Formula	Symmetry	Method	Computed band-gap energy [eV]
Li2CdBr4	P-42m, No. 111	r2SCAN+D3(BJ)-ATM	3.77
ZrSn2S6	R-3, No. 148	vdW-DF	0.39